Computed values

orthorhombic Mg2BiAsO6 [Cmcm] by BEEF-vdW -> computed widest DOS gap near the Fermi level E_F 3.710 eV, computed HOMO-LUMO energy gap ΔE_HL 3.710 eV
monoclinic titanium zinc antimonide Ti8ZnSb2(110) surface [C2/m], d_slab = 7.8 Å by r2SCAN+rVV10 -> mean density of states in a window of roughly ±0.2 eV centred on E_F 1.245 states/eV per atom
tetragonal intermetallic TiNiAl5 [P4/mmm], substitutional Zn on the Ni site (Zn(Ni)), 1 out of 4 by DFT-HSE06 (remark: doubtful) -> substitution energy E_sub 2.94 eV
Mg2CdZn5O8 [R3m], neutral Mg-on-Zn antisite (site 2 of 5), 48-atom cell, from the pure elements by BEEF-vdW (remark: doubtful: it includes the strain energy of another functional's geometry) -> energy of formation -2.50 eV
rhombohedral intermetallic BaNiGa2 [R-3m] by WC (remark: doubtful: it includes the strain energy of another functional's geometry) -> formation energy from the elements -0.41 eV/atom
tetragonal Sn4SeS4 [I4/m] by DFT-r2SCAN -> formation energy from the elements -0.39 eV/atom
BaCaCdSb2 [Cmc21] by r2SCAN+D3(BJ)-ATM (remark: doubtful: it includes the strain energy of another functional's geometry) -> formation energy from the elements -1.07 eV/atom
monoclinic intermetallic Fe4ZnGa(110) surface [C2/m], d_slab = 10.5 Å by DFT-HSE06 -> computed energy gap 0.00 eV
tetragonal barium zinc indium germanide Ba2Zn4InGe3 [P-4m2], neutral missing Ge atom (V(Ge)) (4-fold site), 30-atom supercell, elemental reference states by DFT-r2SCAN -> energy of formation 0.90 eV
orthorhombic potassium silver zirconium telluride K2Ag2ZrTe4 [C222], substitutional Nb on the Zr site (Nb(Zr)), 1 out of 4 by DFT-HSE06 (remark: doubtful) -> computed widest DOS gap near the Fermi level E_F 1.012 eV
orthorhombic Al7SiP6As2 [Imm2], intermediate defect pair by DFT-r2SCAN (remark: doubtful: the reference from which the result counts may be unsound) -> pair interaction energy (negative = attractive) 0.038 eV
tetragonal intermetallic NbMo4(100) surface [I4/m], d_slab = 7.1 Å by DFT-HSE06 -> electron work function 4.25 eV
orthorhombic intermetallic Sr2PdAuIn4 [Amm2] by MACE-MPA-0 (machine-learned potential) -> K_0 43 GPa
Nb3S4 [P63/m], V substituting for Nb, 1 in 12 by GFN1-xTB (tight binding) -> mean density of states in a window of roughly ±0.4 eV centred on E_F 1.044 states/eV per atom
monoclinic Cu2HgSiSTe3 [Cm], substitutional Sb on the Te site (Sb(Te)) (site 1 of 2), 1 out of 12 by DFT-HSE06 -> computed widest DOS gap near the Fermi level E_F 0.466 eV, computed HOMO-LUMO energy gap ΔE_HL 0.000 eV
Tl2PdHgCl6 [C2/m], In substituting for Tl, 1 in 6 by DFT-r2SCAN -> unit-cell edge length a 11.72 angstrom, unit-cell parameter b 6.915 angstrom, c lattice constant 8.028 angstrom, average nearest-neighbor distance at the 9-coordinate dopant site 3.421 angstrom, atomic volume change ΔΩ/Ω_0 0.064 %
cubic intermetallic V6RhGa [Pm-3], substitutional Au on the Rh site (Au(Rh)), 1 out of 4 by TM (remark: doubtful: it includes the strain energy of another functional's geometry) -> substitution energy E_sub 1.12 eV
tetragonal sodium palladium thallium fluoride NaPdTl2F6(100) surface [I4/mmm], d_slab = 8.9 Å by DFT-PBEsol -> mean density of states in a window of roughly ±0.2 eV centred on E_F 0.507 states/eV per atom
trigonal titanium tantalum tungsten nitride TiTa2WN4 [P3m1], substitutional Sb on the Ta site (Sb(Ta)) (site 2 of 2), Sb doping level: 12.5% by optB88-vdW -> mean density of states in a window of roughly ±0.4 eV centred on E_F 0.232 states/eV per atom
tetragonal barium copper oxide BaCu2O2 [I41/amd], substitutional Hf on the Cu site (Hf(Cu)), 1 out of 12 by DFT-PBEsol (remark: doubtful) -> net spin magnetisation per cell 0.407 μ_B, largest single-site spin moment (m_max) 0.084 μ_B
tetragonal intermetallic Ca3HfPd4 [P4/mmm], neutral missing Pd atom (V(Pd)) (8-fold site), 32-atom supercell, elemental reference states by PET-OMat-S (machine-learned potential) -> energy of formation 1.15 eV
tetragonal intermetallic PtIn5(100) surface [I4/mcm], d_slab = 3.5 Å by HISS (remark: doubtful: it includes the strain energy of another functional's geometry) -> γ_surf 0.67 J/m2
orthorhombic lutetium cobalt hydride LuCoH3(100) surface [Cmcm], d_slab = 3.5 Å by WC -> largest single-site spin moment (m_max) 0.925 μ_B
monoclinic K2CdSbH(100) surface [P21/m], d_slab = 14.1 Å by DFT (LDA) -> valence band maximum below the vacuum level 1.85 eV
monoclinic Ta3Si5C8 [Pm], neutral missing Si atom (V(Si)) (site 4 of 5), 32-atom supercell, elemental reference states by PET-OMat-S (machine-learned potential) -> energy of formation 2.02 eV
tetragonal rubidium gold bromide Rb3AuBr2 [I4/mmm], substitutional Cs on the Rb site (Cs(Rb)) (next to 4 Au and 2 Br), 1 out of 15 by PET-MAD-S 1.6+D3(BJ) (machine-learned potential) -> substitution energy E_sub -0.11 eV
tetragonal rubidium lithium selenide RbLiSe [P4/nmm], neutral missing Li atom (V(Li)), 24-atom supercell, elemental reference states by SevenNet-0 (machine-learned potential) -> energy of formation 2.21 eV
orthorhombic Ca4BiTe2Br [Cccm] by DFT-PBEsol -> strong-absorption edge at α = 10 × 10⁴ cm⁻¹ 1.855 eV, 589 nm reflectivity 32.19 %, index of refraction n for 589 nm light 3.408, optical constant k at λ = 589 nm 0.821, index of refraction n for 193 nm light 1.384, optical constant k at λ = 193 nm 1.804
cubic rubidium sodium nickel fluoride Rb2NaNiF6(110) surface [Fm-3m], d_slab = 5.9 Å by HSEsol (remark: doubtful: this k-mesh is coarse for a metal) -> electron affinity χ 4.56 eV
tetragonal tantalum nickel aluminum germanide Ta2Ni4AlGe5 [I4/mmm] by DFT-r2SCAN -> volume 13.7 Å3/atom
rhombohedral vanadium indium aluminum oxide VIn2AlO6 [R3] by r2SCAN+rVV10 -> largest single-site spin moment (m_max) 1.630 μ_B
orthorhombic strontium calcium gold nitride SrCaAuN [Cmcm] by DFT-HSE06 (remark: doubtful: it includes the strain energy of another functional's geometry) -> formation energy from the elements -0.69 eV/atom